baddeleyite (ZrO2), defect pair of a missing oxygen atom and a substitutional magnesium impurity at the zirconium site, charge -1, spin 1/2, on the O site with 3 Zr at a mean 2.09 Å, about C1 symmetry, nucleus: O with 4 Zr at 2.12 to 2.27 Å, 4.95 Å from the atom with the most spin by HSE06 (remark: the sign means little, as η is near 1) -> e²qQ/h for ¹⁷O -0.72 MHz, η_EFG 0.91
amorphous In-Ga mixed oxide with a molar In-to-Ga ratio of 1:2, In atom (with a share of the trapped electrons; neighbours O at 2.09, 2.12, 2.14 and 2.60 Å; nearest metal Ga at 2.54 Å; 3.17 Å from the defect) at interstitial H (charge -1; as a hydroxyl; nearest metals Ga at 2.5 Å, In at 2.7 Å, Ga at 3.1 Å, In at 3.2 Å and Ga at 3.2 Å) by HSE06 ΔSCF on r2SCAN geometries (remark: not checked against measurements; a learned potential made the glass; the structure isn't a minimum in HSE06; metals trap two of the electrons, and in HSE06 such forms are almost never as stable as charge +1; includes a lasting rearrangement of the glass; without the cell's charged background, about 0.2 eV higher per unit of positive charge) -> In 3d core-level shift (CLS) from the mean In binding energy in the pristine film -0.42 eV
bare anatase TiO2(101), Hf atom (bonded to 4 Cl, and to 3 O of the surface) of intact adsorbed HfCl4, coverage 0.86 per nm² by PBEsol ΔSCF on r2SCAN+rVV10 geometries (remark: not checked against measurements; less sure for a transition metal in a compound) -> Hf 4f7/2 chemical shift referenced to the hafnium atom bonded to 4 Cl in the free HfCl4 molecule -1.87 eV
amorphous InGaZnO_x (In/Ga/Zn molar ratio 1/3/6), Ga atom (bonded to 4 O at 1.82 to 1.86 Å) (the lower in coupling of 2 such), pristine structure from quench run 7 by HSE06 on r2SCAN geometries (remark: such values missed their lab check; a learned potential made the glass) -> nuclear quadrupole coupling constant C_Q of ⁷¹Ga 11.2 MHz
amorphous InGaZnO_x (In/Ga/Zn molar ratio 5/1/6), In atom (bonded to 5 O at 2.03 to 2.52 Å), pristine structure from quench run 7 by HSE06 on r2SCAN geometries (remark: such values missed their lab check, which had only other elements; a learned potential made the glass) -> ¹¹⁵In quadrupolar coupling constant C_Q 260 MHz
amorphous In-Zn mixed oxide with a molar In-to-Zn ratio of 5:1, 13 non-hydroxyl O atoms (those within 4 Å of the defect) at interstitial H (charge -1; as a hydroxyl; nearest metals Zn at 2.5 Å, In at 2.6 Å, In at 2.6 Å, In at 2.7 Å and In at 3.1 Å) by r2SCAN (remark: not checked against measurements; a learned potential made the glass; it may ionize in a larger cell; metals trap two of the electrons, and in HSE06 such forms are almost never as stable as charge +1; includes a lasting rearrangement of the glass; without the cell's charged background, about 0.2 eV higher per unit of positive charge) -> mean initial-state chemical shift in O 1s binding energy with respect to the same sites in the defect-free host -0.09 eV
wurtzite GaN (P63mc), Mn on Ga's site next to Si on Ga's site, charge +1, Cs symmetry, local vibrational mode: the 3rd highest of 8 by HSE06 at r2SCAN's lattice (remark: may lie within the host's longitudinal optical band) -> harmonic vibrational frequency 779 cm^-1
CH2C(O)CCHC* → CHC(O)CCHC* + H* on Ir(100) by optB88-vdW//rev-vdW-DF2 (remark: the same calculation in rev-vdW-DF2 missed its lab check) -> forward activation barrier from the adsorbed reactant 0.39 eV